formula; case; theory; remark; result
BHCl2 adsorbed on Ru(0001); -; rev-vdW-DF2; -; "smallest bond length between Cl of the adsorbate and Ru of the surface 2.47 Å; smallest bond length between B of the adsorbate and Ru of the surface 2.17 Å; smallest bond length between H of the adsorbate and Ru of the surface 1.78 Å; d(Cl–B) in the adsorbate 1.90 Å; d(B–H) in the adsorbate 1.34 Å"
BCl3 on clean RuAl(110); intact molecule, surface coverage 1.00 nm^-2; rev-vdW-DF2; at best metastable, as a reacted form is lower in r2SCAN+rVV10; shortest Cl_ads–Ru_surf bond distance 2.56 Å